Calculated properties

formula  symmetry  functional  density of electronic states g(E) within roughly 0.2 eV on either side of the Fermi level [states/eV per atom]
Sr2CuO3  Immm  PBEsol+D3(BJ)  0.117